Formula, Symmetry, Method, Mean Bader basin volume (Mg) [Å³], Mean Bader basin volume (Pt) [Å³], Mean Bader basin volume (Au) [Å³]
AuPtMg₄, "P4/mmm, tetragonal", r2SCAN meta-GGA, 7.4, 48.9, 47.4